According to rev-vdW-DF2//r2SCAN+rVV10, methoxo(methyl)bis(methylcyclopentadienyl)hafnium adsorbed on a full inhibitor layer of acetic acid (bound by AcOH + OH* → C2H3O2* + H2O; 3.4 per nm²) on amorphous SiO2 surface bearing 4.1 OH groups per nm² (surface cell area 1.45 nm²) (remark: not checked against measurements; one patch of a glass that a learned potential made; the slab has a lower form) has an energy change on adsorption of the intact molecule (negative if bound) of -0.76 eV.

At the r2SCAN+rVV10 level, MoO2Cl2 adsorbed on a full inhibitor layer of dichlorodimethylsilane (bound by SiMe2Cl2 + H* → SiC2H6Cl* + HCl; 3.6 per nm²) on amorphous Al2O3 with 7.2 OH per nm² (1.11 nm² cell) (remark: not checked against measurements; one patch of a glass that a learned potential made; the slab has a lower form) shows an energy change on adsorption of the intact molecule (negative if bound) of -0.44 eV.

According to rev-vdW-DF2//r2SCAN+rVV10, tetrakis(ethylmethylamido)hafnium adsorbed on a full inhibitor layer of butanethiol (bound by BuSH → C4H9S* + ½ H2; 5.7 per nm²) on clean Ru(0001) (surface cell area 1.57 nm²) (remark: not checked against measurements) has an energy change on adsorption of the intact molecule (negative if bound) of -0.58 eV.

According to r2SCAN+rVV10, MoO2Cl2 adsorbed on a full inhibitor layer of butylphosphonic acid (bound by BuPO3H2 + OH* → PC4H10O3* + H2O; 4.7 per nm²) on amorphous Ta2O5 with 4.7 OH per nm² (1.27 nm² cell) (remark: not checked against measurements; one patch of a glass that a learned potential made; the slab has a lower form) has an energy change on adsorption of the intact molecule (negative if bound) of -0.49 eV.